According to HSE06, Zn3Ta2Hf (P4/mmm) (remark: without LO-TO splitting) has a highest phonon wavenumber at q = 0 (without LO–TO splitting) of 216 cm-1.

At the r2SCAN level, NiCuRb2F6 (Fm-3m) shows a volume of 13 Å^3/atom.

At the PBEsol+U level, IrPrSi (P4/nmm) (remark: doubtful: the run may have ended in a false, metastable or unconverged electronic or spin state) shows a total magnetic moment per atom of 0.8 μB/atom.

According to PBEsol, Pb2SnTeO4Br2 (Amm2) has an average electron effective mass of 0.32 m₀.

At the LDA level, GaHf4O8 (F-43m) (-1.5% equibiaxial strain in (001)) shows a D(E) averaged from about 0.4 eV below to about 0.4 eV above EF of 0.220 states/eV per atom.

At the HSEsol level, Nb3TiSi2Sn2 (P-6m2) shows a calculated band gap of 0.0 eV.

At the HSE06+D3 level, C2H18CdN2O12S2 (P-1) shows a maximum first-shell bond length around oxygen of 1.480 Å.

According to r2SCAN+D3(BJ), C3H9ISn (P2_1/m) has a formation energy of -0.2 eV per atom.

According to rev-vdW-DF2, P2Te3 (C2/m) (remark: doubtful: it relaxed to a cell whose proportions differ from the given one's by over 8%; without LO-TO splitting) has a highest phonon wavenumber at q = 0 (without LO–TO splitting) of 288 cm-1.

According to BLYP, LiRbSiF6 (P312) has an average electron effective mass of 0.61 m₀.

At the PET-OMAD-S (machine-learned potential) level, TiW2ZrC4 (C2/m) shows a volume of 11 Å^3/atom.

At the HSE06 level, Bi3La4Te (P2/c) ((100) biaxial strain, ε∥ = +1%, ε⊥ = 0) shows a D(E) averaged from about 0.4 eV below to about 0.4 eV above EF of 0.280 states/eV per atom, a total energy per atom referenced to zero strain of 2.636 meV/atom and a direction-averaged in-plane stress σip (positive for tension) of 1.153 GPa.

According to HSE06, Cu4Co3IrTe8 (R-3m) (remark: doubtful) has a calculated band gap of 0.3 eV.

At the PBEsol level, CuTlSe (P6_3/mmc) shows a volume of 23 Å^3/atom.

According to PET-OMat-S (machine-learned potential), CdLi2STe (P3m1) (+4.5% equibiaxial strain in (0001)) has a total energy per atom referenced to zero strain of 17.27 meV/atom and a direction-averaged in-plane stress σip (positive for tension) of 2.557 GPa.

According to PBEsol, Pt2NiCo21 (Immm) (under 6 GPa) has a maximum first-shell bond length around nickel of 2.470 Å and a relative volume change of -2.286 %.

At the r2SCAN level, Ge4SiC5 (Cm) shows a volume of 12 Å^3/atom.

At the rSCAN level, Hf2Ni3CuAl2 (P3m1) (at 9 GPa) shows a D(E) averaged from about 0.2 eV below to about 0.2 eV above EF of 0.376 states/eV per atom.

According to PBEsol, PdPt4FeP (P4/mmm) has a D(E) averaged from about 0.4 eV below to about 0.4 eV above EF of 0.560 states/eV per atom, a maximum atom-resolved spin moment of 3.371 μ_B, a MAE per atom (> 0 for easy axis) of -0.407 meV/atom, a MAE per unit volume (positive for easy-axis anisotropy) of -4.464 MJ/m³ and an orbital magnetic moment of the most magnetic element of 0.032 μ_B.

At the PBEsol level, Mn2GeAl (P4/mmm) (remark: without LO-TO splitting) shows a highest phonon wavenumber at q = 0 (without LO–TO splitting) of 313 cm-1.

At the MN12-L level, MoBaSbO6 (P312) shows a calculated band gap of 0.0 eV.

According to PBEsol, ZnNi6Zr (P-6m2) has a formation energy of -0.2 eV per atom.

At the r2SCAN level, TaLuSe4 (P2/c) shows a shortest Ta nearest-neighbour distance of 2.440 Å and a maximum first-shell bond length around tantalum of 2.666 Å.

At the HSE06 level, Ga3B3As4Bi2 (P3m1) (remark: doubtful: the step to a band edge, which was taken from another method's bands, may not hold here) shows a calculated direct band gap of 0.207 eV.

According to r2SCAN, V2Ta2NiCo6 (P3m1) (-3% equibiaxial strain in (0001)) has a cell length a of 3.857 Å, a lattice parameter c of 10.08 Å, a volumetric mass density of 11.20 g/cm3, a mean distance to the closest neighbouring atom of 2.347 Å, a shortest Co nearest-neighbour distance of 2.228 Å and a maximum first-shell bond length around cobalt of 2.896 Å.

According to HSE06, chalcopyrite cadmium silicon arsenide (-2.25% equibiaxial strain in (100)) has a volume of 23 Å^3/atom.

At the Stillinger-Weber (force field) level, ZnHg5S2Te4 (P3m1) (+1% strain applied along the [1-100] axis) shows a total energy per atom referenced to zero strain of 0.424 meV/atom and a uniaxial stress (+ tensile, − compressive) of 0.466 GPa.

At the HSE06 level, aluminum vanadate (I4_1/amd) shows a calculated band gap of 4.5 eV.

According to rev-vdW-DF2, C22H12Se4 (P-1) has a harmonic mean of the directional hole effective masses of 2.317 m₀.

At the HSEsol level, CoRu3MoTi3 (P4mm) (+1% equibiaxial strain in (100)) shows a calculated band gap of 0.0 eV.

At the r2SCAN level, TaSi3C4 (Amm2) (at 6 GPa) shows a D(E) averaged from about 0.2 eV below to about 0.2 eV above EF of 0.234 states/eV per atom.

According to r2SCAN, TaPt (Pm-3m) (on the lattice of TaCo) has a D(E) averaged from about 0.2 eV below to about 0.2 eV above EF of 1.125 states/eV per atom, a mean Fermi velocity ⟨vF⟩ of 5.562 10⁵ m/s, a single-crystal elastic constant C11 of 238.9 GPa, a single-crystal elastic constant C12 of 576.1 GPa and a single-crystal elastic constant C44 of 78.14 GPa.